| Crystal | Symmetry | System | Functional | Remark | Result |
|---|---|---|---|---|---|
| rutile SnO2 | P4_2/mnm | point defect Se_O | r2SCAN | - | no. of unpaired electrons for defect charge +6 0.0; no. of unpaired electrons for defect charge +4 0.0; no. of unpaired electrons for defect charge +2 0.0; no. of unpaired electrons for defect charge +1 1; no. of unpaired electrons for defect charge 0 0.0 |
| 2H-MoSe2 (P63/mmc) containing 2.0×10²¹ cm⁻³ substitutional Ta_Mo defects (12.5% of Mo sites) | - | bulk layered structure, periodically repeated neutral impurities, r2SCAN+rVV10 lattice of the pure host, spin-orbit coupling not included | TASK on r2SCAN+rVV10 geometries | not checked against measurements | projection of the CBM state onto Ta 1.2 %; Ec(minority spin) − Ec(majority spin) 0.022 eV |
| reaction H2* + Br* → HBr* + H* on Al-terminated γ-TiAl(110) | - | - | harmonic transition-state theory on RPBE//rev-vdW-DF2 | only an estimate, as no saddle converged | log10 of the site-normalized forward rate constant in s⁻¹ at unit coverages, 200 °C -4.5; log10 of the site-normalized forward rate constant in s⁻¹ at unit coverages, 300 °C -1.8; log10 of the site-normalized forward rate constant in s⁻¹ at unit coverages, 400 °C 0.0; log10 of the reverse rate coefficient in s⁻¹ per surface site at 300 °C, for unit coverages of the reacting species 6.7 |
| rutile TiO2 with 2 Al for Ti and 1 O vacancy in 8 formula units | - | lowest arrangement found, (001) film at +2% biaxial strain, space group Cm, the ideal rutile cell's axes a ≤ b, single domain at 0 K and fixed strain | LDA | the same calculation in r2SCAN+rVV10 missed its lab check; undoped rutile TiO2 comes out much too soft | average static dielectric constant 44.1; zero-frequency dielectric constant for E ⊥ film plane 74.1; static dielectric constant along a 29.0; b-axis static dielectric constant 29.0; static dielectric constant along c 74.2 |
| amorphous Ga-Zn oxide (Ga:Zn = 5:1) | - | Ga atom (bonded to 4 O; 3.14 Å from the defect) at interstitial H (charge -1; as H on metal; nearest metals Ga at 1.6 Å, Ga at 2.1 Å, Ga at 3.0 Å, Ga at 3.1 Å and Zn at 3.3 Å) | r2SCAN | not checked against measurements; a learned potential made the glass; usually not the lowest form at this charge; includes a lasting rearrangement of the glass; without the cell's charged background, about 0.2 eV higher per unit of positive charge; with the core hole its sign may differ | Ga 1s binding energy shift in the initial-state approximation, relative to the Ga mean in the pristine film -0.11 eV; defect-induced initial-state shift in the Ga 1s binding energy of the same atom -0.04 eV |
| CH4 adsorbed on OH-terminated 4H-SiC(0001), with one OH on each top Si atom | - | 1.02 intact molecules per nm² | r2SCAN+rVV10 | an idealized termination | adsorbate net charge from Bader analysis 0.00 e; vacuum level shift ΔE_vac due to adsorption -0.02 eV |
| gaseous TaCl4(NHtBu) | - | name: (tert-butylamido)tetrachlorotantalum | ωB97X-D3(BJ) | - | q_Hirshfeld(Ta) 0.64 e; least positive chlorine partial atomic charge (Hirshfeld) -0.20 e; highest q_Hirshfeld among the Cl atoms -0.17 e; Hirshfeld charge on the tert-butylamido ligand 0.05 e |
| the reaction CH2CHCH* + O* → CH2CHC* + OH* on Ir(111) | - | - | harmonic transition-state theory on r2SCAN+rVV10//rev-vdW-DF2 | the same calculation in rev-vdW-DF2 missed its lab check on barriers | log10 of the site-normalized forward rate constant in s⁻¹ at unit coverages, 200 °C -0.5; log10 of the site-normalized forward rate constant in s⁻¹ at unit coverages, 300 °C 1.9; log10 of the site-normalized forward rate constant in s⁻¹ at unit coverages, 400 °C 3.6; log10 of the reverse rate coefficient in s⁻¹ per surface site at 300 °C, for unit coverages of the reacting species 2.2 |
| NCO⁻ + SiCl3 fragmentation channel in DEA to gaseous SiCl3(NCO) | - | - | ωB97M-V//ωB97X-D3(BJ) | not checked against measurements | Eth (thermochemical, 0 K) 1.63 eV |
| aqueous Ga–As oxidation reaction between H2O2 and the Ga(OH)2(H2O)–AsH2 molecular cluster model of GaAs | - | additional explicit waters: none, etchant: 1 mol/L, oxidation mechanism: stepwise | B3LYP-D4/C-PCM | this method missed its lab check; B3LYP-D4 and ωB97M-V disagree, so the saddle may be misplaced; the metal has fewer neighbors than in many solids, so may react far more easily than its film; the metal may hold too few waters; ωB97M-V's barriers on metals are below measured ones | free-energy increase ΔG at 25 °C between the two states identified by ωB97M-V as setting the barrier 84.6 kJ/mol |
| V:ZrO2, tetragonal P42/nmc, 12.5% cation-site substitution with 3.12% cation-site vacancies as charge compensation | - | zero stress, one Zr27V4O64 special quasirandom structure (SQS) | LDA | not checked against measurements; the tetragonal cell is distorted, and is tetragonal only on average | mean high-frequency relative permittivity 5.75 |
| the reaction NH3* + I* → NH2* + HI* on N/Ti-terminated TiN(100) | - | - | r2SCAN+rVV10//rev-vdW-DF2 | the same calculation in rev-vdW-DF2 missed its lab check; a lower minimum lies just before the saddle; the top lies below the separated reactants or products | activation energy Ea (reference: reactants adsorbed separately) 2.16 eV |
| bixbyite In2O3 | - | (H_i + O_i) complex, charge 0, spin 1/2, about C1 symmetry, nucleus: O with 2 In at 2.13 to 2.18 Å and 1 O at 2.42 Å, part of the defect and with the most spin | HSE06 | this charge is never the stable one | site-projected net spin of p character (PAW sphere) 0.647 electrons |
| yttrium and tantalum co-doped tetragonal-phase HfO2 (P42/nmc), at 6.25% and 6.25% of cation sites, respectively | - | zero stress, one Hf28Y2Ta2O64 special quasirandom structure (SQS) | PBEsol | the same calculation in r2SCAN+rVV10 missed its lab check; the tetragonal cell is distorted, and is tetragonal only on average; functionals disagree widely | average low-frequency dielectric constant at constant strain 45.1; smallest principal component of the clamped static dielectric tensor 21.5; middle eigenvalue of the static dielectric tensor at fixed strain 52.4; maximum principal static dielectric constant, strain-clamped 61.5 |
| the reaction SiCl3CH3* → SiCl2CH3* + Cl* on Ru/Si-terminated CsCl-type RuSi(110) | - | - | optB88-vdW//rev-vdW-DF2 | the same calculation in rev-vdW-DF2 missed its lab check; DFT didn't follow the whole path | intrinsic activation energy of the surface step, from the adsorbed reactant 0.71 eV; apparent activation barrier, referenced to the gas-phase reactant 0.18 eV |
| clean (-111) facet of monoclinic ZrO2 | - | reaction SiMe3(NMe2) → SiMe3* + NMe2* (dissociative adsorption), in-plane supercell area 1.33 nm² | r2SCAN+rVV10 | - | Si-O bond length of the newly formed bond in the product 1.69 Å; N-Zr bond length of the newly formed bond in the product 2.12 Å |
| bare W(110) surface | - | reaction Zr(NMe2)4 → C8H23N4Zr* + H* (by C-H scission; Zr(NMe2)4 = tetrakis(dimethylamido)zirconium) at a full inhibitor layer of acetylacetone (enol) (bound by Hacac → C5H7O2* + ½ H2; 2.7 per nm²), less one molecule per cell,, in-plane cell area 1.48 nm² | r2SCAN+rVV10 | - | C–H distance between the reacting atoms in the transition state 1.42 Å; H–W distance between the reacting atoms in the transition state 1.83 Å; C–W distance between the reacting atoms in the transition state 2.49 Å |
| Si(100)-(2×1), with one F on each dimer atom | - | etch step (*Si)2(*SiF)SiF + HF(g) → (*Si)2SiF2 + *SiHF (HF breaking the Si-Si dimer bond; biaxially strained by +2%), 1.23 nm² cell | r2SCAN+rVV10 | not checked against measurements | adsorption energy E_ads before reaction (negative = exothermic) -0.35 eV; E_rxn (product minus isolated reactants) -1.77 eV |
| a-In-Ga-O (cation ratio In:Ga = 3:1) | - | Ga atom (bonded to 4 O; 3.43 Å from the defect) at an O vacancy holding one H (charge +1; as H on metal; the missing O was bonded to 3 In and 1 Ga; nearest metals In at 2.1 Å, In at 2.4 Å, In at 2.5 Å, Ga at 3.2 Å and Ga at 3.4 Å) | r2SCAN | not checked against measurements; a learned potential made the glass; includes a lasting rearrangement of the glass; without the cell's charged background, about 0.2 eV higher per unit of positive charge; with the core hole its sign may differ | Ga 1s binding energy shift in the initial-state approximation, relative to the Ga mean in the pristine film -0.26 eV; defect-induced initial-state shift in the Ga 1s binding energy of the same atom 0.00 eV |
| an intermediate of the gas-phase ligand exchange Rh(CH2CHCH2)(CO)2 + Al(CH3)3 → Rh(CH3)(CO)2 + Al(CH2CHCH2)(CH3)2 | - | singlet, with both the old and the new bonds | ωB97X-D3(BJ) | - | r(Rh–C) of the scissile bond 2.23 Å; Mayer bond order (MBO) of the Rh–C bond cleaved during the reaction 0.79; r(Al–C) of the scissile bond 2.34 Å; Mayer bond order (MBO) of the Al–C bond cleaved during the reaction 0.35; Rh–C separation for the bond created by the reaction 2.14 Å; Mayer bond order (MBO) of the Rh–C bond created during the reaction 0.70 |
| gas-phase dissociative electron attachment e⁻ + Mg(NMe2)(OH) → Mg(OH) + NMe2⁻ | - | - | CCSD(T)//ωB97X-D3(BJ) | not checked against measurements | Eth (thermochemical, 0 K) 2.43 eV |
| CuInP2S6-type monolayer of CuInP2Se6 | - | relaxed from a polar start, dipole pointing up | HSE06 on r2SCAN+rVV10 geometries | not checked against measurements; another form is lower than the polar one | vertical 2D polarization (up is positive) 3.320 pC/m; out-of-plane electrostatic potential difference Δφ, vacuum above minus below 0.375 V |
| Si3Ge (P-4m2) doped with tellurium to 7.5×10²⁰ cm⁻³ (6.25% of the germanium sites) | - | ordered-alloy model without spin-orbit coupling, periodic arrangement of neutral dopant atoms, undoped bulk r2SCAN cell dimensions | LAK on r2SCAN geometries | the same calculation in HSE06 missed its lab check | Drude effective mass in the c direction of the dopant-free host with the same number of electrons in rigid bands 0.508 m0; in-plane (⊥ c) electron optical mass for the rigid-band host at equal carrier concentration 0.457 m0 |
| ZnGaInO4 | P2/m | (Mg_Zn + O_i) complex, ordered cation arrangement, most stable geometry at each charge q | DD-r2SCAN | the pair may not be bound; not checked against measurements | V_rel (q = 0) 7.9 Å^3; dE_f/dε for biaxial strain in the (001) plane, tension positive, q = 0 -133 meV/%; ∂E_form/∂ε for [100] uniaxial loading with free lateral relaxation, tensile strain positive, charge 0 -52 meV/% |